DFT results

Mg3Fe3As4O16 in P2_1/c was studied in r2SCAN+U, where its calculated density equals 4.08 g/cc and its energy above the convex hull of competing phases equals 51 meV per atom. Within r²SCAN, NiIr3O6 in P2/m is found to have an elongation of the Wulff polyhedron of 1.18, a flatness of the Wulff construction of 1.128, an area-averaged γ of the equilibrium crystal shape (ECS) of 1.48 J/m² and a formation energy E_f of 5 nm NPs of -0.661 eV/atom.